Computed values

Calculations on Be<sub>2</sub>(HSO<sub>4</sub>)<sub>2</sub>(SO<sub>4</sub>) (P1, no. 1) with PBE yield a theoretical direct band gap of 6.17 eV.

With PBEsol, we obtain for Ba<sub>2</sub>Ni<sub>2</sub>O<sub>5</sub> (I4<sub>1</sub>/amd, no. 141) a theoretical direct band gap of 0.19 eV.